First-principles data

KHg(OCN)3 in Pnma, no. 62 by the study of doping limits (r2SCAN+rVV10, against HSE06's band edges) => upper limit of the Fermi level under n-type doping, measured down from the CBM 2.01 eV
Th4SbTe3 in P4/mmm by r²SCAN => G-modulus 53 GPa, Young's modulus (Y) 131 GPa